Hf at a substitutional site in diamond (carbon) (charge -1, spin 1/2, about D2d symmetry, nucleus: C with 4 C at 1.51 to 1.54 Å, 5.07 Å from the atom with the most spin, mean of 8 alike) was studied in HSE, where its ¹³C hyperfine tensor eigenvalue with the smallest absolute value equals 4.86 MHz, its intermediate-magnitude principal value of the ¹³C hyperfine tensor equals 4.96 MHz, its ¹³C hyperfine principal value A$_{zz}$ (largest in magnitude) equals 5.05 MHz and its part of the ¹³C hyperfine constant a$_{iso}$ due to core-electron spin polarization equals 0.22 MHz.